First-principles data

HSE06 run on ordered Mg0.5Zn0.5Sr (P4/mmm, tetragonal) finished: electronic DOS in a window of about ±0.2 eV centered on the Fermi energy = 0.698 states/eV per atom, mean magnitude of the group velocity on the Fermi surface = 5.200 10⁵ m/s, Hill-averaged shear modulus GH = 12.18 GPa, isotropic Young's modulus in the Voigt–Reuss–Hill (VRH) scheme = 30.80 GPa, elastic constant C11 = 32.46 GPa, elastic constant C12 = 16.01 GPa
LDA run on ZrS2 (R-3m) finished: calculated Eg = 0.65 eV [expt.: ZrS2 (phase not stated): band gap = 1.7 eV (bulk)]
r2SCAN run on GaAl5N6 (P31m, trigonal) finished: formation energy = -1.47 eV per atom
r²SCAN+rVV10 run on Ti2VAl2 (Amm2, orthorhombic) finished: formation energy = -0.29 eV per atom
r2SCAN run on ZrTi2Co6Ge3 (Immm) finished: V/N = 12.7 Å³ per atom
HSEsol run on AgCu8 (I4/mmm, tetragonal), ε_biax = +2.4% in the (001) plane finished: calculated Eg = 0.00 eV
r²SCAN+D4 run on RbO2Cl (Cmcm, orthorhombic), +5.4% shear deformation between [001] and [100] finished: min. optical phonon freq. at Γ (imag. as negative) = 21.34 cm^-1, relative permittivity εr (electronic contribution, averaged over directions) = 2.487, directionally averaged long-wavelength refractive index = 1.577
PBEsol run on Sr2Cu2PAs (P-6m2, hexagonal) finished: elastic constant C33 = 92.79 GPa, elastic constant C44 = 41.82 GPa, VRH Poisson's ratio = 0.226, longitudinal sound speed in the polycrystalline material = 4.927 km s⁻¹, isotropic aggregate VS = 2.932 km s⁻¹, elastic Debye temperature θD = 351.0 K